Computed values

Q: What does WC give for the (100) facet of Nb4Pt [Fmmm] (film thickness 5.2 Å) (remark: doubtful: it includes the strain energy of another functional's geometry)?
A: The surface energy is 2.72 J m⁻².